Calculated properties

- V solute at the (10-12)[1-210] symmetrical tilt grain boundary in hcp Ru, solute on the Ru site 1.9 Å away from the interface plane, boundary area of 0.69 nm² per solute atom: DFT-r2SCAN (remark: this method missed its lab check) segregation energy from a substitutional site in bulk Ru (negative if bound) -0.20 eV